HSE06 run on BiSbTe3 [P2/m, monoclinic], substitutional Si on the Sb site, atomically ordered alloy finished: nearest-neighbor Si-Te distance (charge state +1) = 2.55 angstrom, Δr(Si) from the lattice site, q = +1 = 0.79 angstrom, nearest-neighbor Si-Te distance (charge state -1) = 2.76 angstrom, Δr(Si) from the lattice site, q = -1 = 0.04 angstrom